Simulation summary

Hf₀.₅Zr₀.₅O₂ (Pbcn, SG 60) with cadmium at 3.12% of cation sites, charge neutrality being kept by oxygen vacancies at 1.56% of oxygen sites, stress-free, one quasi-random Zr16Hf15CdO63 cell
functional: r2SCAN+rVV10
effective number of nearest neighbors of Cd: 4.8
mean bond distance of Cd to its bonded neighbours: 2.205 Å
effective number of nearest neighbors of Hf: 5.7
mean bond distance of Hf to its bonded neighbours: 2.077 Å
effective number of nearest neighbors of Zr: 5.7
mean bond distance of Zr to its bonded neighbours: 2.094 Å

polar orthorhombic (Pca21) ZrO2 with Cd on 6.25% of the cation sites and compensating vacancies on 3.12% of the O sites, stress-free, one quasi-random Zr30Cd2O62 cell
functional: r2SCAN+rVV10
effective number of nearest neighbors of Cd: 5.6
mean bond distance of Cd to its bonded neighbours: 2.280 Å
effective number of nearest neighbors of Zr: 6.6
mean bond distance of Zr to its bonded neighbours: 2.140 Å
effective number of nearest neighbors of O: 3.4
mean bond distance of O to its bonded neighbours: 2.143 Å

HfO₂ in the tetragonal P42/nmc structure with Cd replacing 9.38% of the cations, charge-balanced by vacancies on 4.69% of the O sites, stress-free, one quasi-random Hf29Cd3O61 cell
functional: r2SCAN+rVV10
remark: the tetragonal cell is distorted, and is tetragonal only on average
effective number of nearest neighbors of Cd: 5.6
mean bond distance of Cd to its bonded neighbours: 2.282 Å
effective number of nearest neighbors of Hf: 6.6
mean bond distance of Hf to its bonded neighbours: 2.131 Å
effective number of nearest neighbors of O: 3.4
mean bond distance of O to its bonded neighbours: 2.140 Å

Sr-site-substituted SrTiO₃ in the perovskite structure (1 Cd per 8 f.u.), stress-free, space group C2
functional: r2SCAN+rVV10
remark: not checked against measurements
effective number of neighbours coordinating cadmium: 7.8
maximum atomic displacement of Cd relative to its ideal position: 0.07 Å
average Ti–ligand bond length: 1.953 Å
minimum bond length around Ti: 1.889 Å
effective number of neighbours coordinating titanium: 5.9
maximum atomic displacement of Ti relative to its ideal position: 0.08 Å

HfO₂ in the tetragonal P42/nmc structure with Cd replacing 3.12% of the cations, charge-balanced by vacancies on 1.56% of the O sites, stress-free, one quasi-random Hf31CdO63 cell
functional: r2SCAN+rVV10
effective number of nearest neighbors of Cd: 6.1
mean bond distance of Cd to its bonded neighbours: 2.297 Å
effective number of nearest neighbors of Hf: 6.5
mean bond distance of Hf to its bonded neighbours: 2.132 Å
effective number of nearest neighbors of O: 3.3
mean bond distance of O to its bonded neighbours: 2.135 Å